Q: What does ωB97M(2)//PBE0-D3(BJ) give for the gas-phase reaction BiMe2(hmds) → BiMe2 + hmds (hmds: bis(trimethylsilyl)amido) (remark: not checked against measurements)?
A: The bond dissociation enthalpy at 298 K is 262.3 kJ/mol.

Task: estimate the r2SCAN+rVV10 result for tetragonal HfO2 in P42/nmc with non-compensating O vacancies at 1.56% of the O sites (clamped to the polar phase's (001) plane at -2% biaxial strain, in its own lowest orientation, Hf32O63 cell).
Answer: mean Born effective charge of Hf 5.23 e and mean Born effective charge of O -2.66 e

Q: What does hybrid DFT (HSE06) give for an O vacancy with added 2 H near the interface of amorphous Al2O3 on amorphous In3GaZn2O8 (0.4 Å into the amorphous Al2O3 from interface 1) (remark: one site in one model; shallow levels aren't counted; the passivant doesn't stay bonded at the defect)?
A: The stable charge across the gap of amorphous In3GaZn2O8 is 4 e.

Task: estimate the DFT (PBEsol) result for atomic site-swapping disorder in ruthenium aluminide (RuAl) (Pm-3m) (long-range order parameter 0.00, where 1 is ordered and 0 random) (remark: a cell changed shape, which a film might not allow).
Answer: density 7.67 g/cm³ and volume change from the perfect crystal with as many sites (uncertain by 0.5 points or more) 5.1 %

Task: estimate the transition-state theory on rev-vdW-DF2//r2SCAN+rVV10 result for the reaction [C4H9O3P]H* + Hf(NMe2)4 → [C4H9O3P]Hf(NMe2)3* + HNMe2 (Hf(NMe2)4 = tetrakis(dimethylamido)hafnium) at a full inhibitor layer of butylphosphonic acid (bound by BuPO3H2 + OH* → PC4H10O3* + H2O; 5.4 per nm²) on amorphous Al2O3 with 7.2 OH per nm² (1.11 nm² cell, gas at 10 Pa) (remark: not checked against measurements; a chelated product may be lower; a product has no bond to the surface, and might desorb; one patch of a glass that a learned potential made; other bonds change too; the reference layer relaxed to a lower form; the slab has a lower form; with estimated vibrations).
Answer: Arrhenius activation energy of desorption of the gaseous product (250 °C) 0.47 eV and log10 of the rate constant of desorption of the gaseous product in s⁻¹ (250 °C) 12.3

Task: estimate the scalar-relativistic r2SCAN result for a two-atom system of uncharged Co and Kr in free space (lowest electronic state found).
Answer: highest occupied orbital energy (0.6 Å apart) -2.45 eV, highest occupied orbital energy (0.7 Å apart) -2.32 eV, highest occupied orbital energy (0.8 Å apart) -3.97 eV, highest occupied orbital energy (0.9 Å apart) -5.03 eV, highest occupied orbital energy (1 Å apart) -5.74 eV and highest occupied orbital energy (1.1 Å apart) -5.28 eV

Task: estimate the DFT (PBEsol) result for perovskite-phase PbTiO3 ((001) film at -1% biaxial strain, space group Cm, pseudocubic axes a ≤ b) (remark: the same calculation in PBEsol on the r2SCAN+rVV10 structure missed its lab check; functionals give different space groups).
Answer: optical permittivity along a 7.55, optical permittivity along b 7.55 and optical permittivity along c 7.49

Q: What does PBE0-D3(BJ)/SMD//B3LYP-D4 give for the rupture of the Si–N linkage upon OH⁻ attack on Si(NH2)2F–NHSiH3 (a molecular model of silicon nitride) in aqueous media (4 further explicit waters, etchant at 1 mol/L, associative path) (remark: this method missed its lab check; ωB97M-V's Si-N barriers are far below those from measured etch rates)?
A: The Gibbs energy barrier at 25 °C (largest rise from the reactants or any minimum reached first) is 52.5 kJ/mol and the log10 of the Eyring rate per bond in s⁻¹ (25 °C, 1 mol/L of etchant) is 3.6.